Computed values

compound & symmetry & system & method & mean nearest-neighbour distance [Å] & ⟨d⟩ from the Ag site to its 2 NNs [Å] \\
\hline
CuAg$_5$O$_2$Te & P4/mmm, no. 123 & in the unit cell of Na$_5$CuO$_2$Te & PBEsol & 2.263 & 2.401 \\